DFT results

## bare NiSi(010), in the setting Pnma, whose b is the shortest axis, surface Ni atom (bonded to 4 Si, and to 2 C of the adsorbate; 0.2 Å above the adsorbate-free surface's top heavy atom) beside adsorbed MgCp2 (with a ligand detached from its metal), coverage 0.89 per nm²
PBEsol ΔSCF on r²SCAN+rVV10 geometries results
remark: its lab check passed, but had no case like this; the thin slab distorts; the surface is metastable, as it has a lower form; partly dissociated, with a bond stretched by over 18%; at best metastable, as a reacted form is lower
XPS chemical shift of Ni 2p3/2 from the substrate component: -0.66 eV